Calculated properties

compound  system  method  remark  Franck–Condon (vertical) transition level from charge +1 to 0, above E$_v$ of a-Al$_2$O$_3$ [eV]  energy gained by relaxing the defect in charge state 0 from the geometry of charge state +1 [eV]  ΔQ between the relaxed geometries of charge states +1 and 0 [amu^½ Å]
interstitial O near the interface of amorphous Al2O3 on amorphous SiO2  0.1 Å into the amorphous SiO2 from interface 2, bonded to 1 Al + 1 O at charge +1, bonded to 3 Al at charge -2  hybrid DFT (HSE06)  one site in one model; not converged with the cell's size; this method missed its lab check; includes rebonding  3.92  2.44  7.7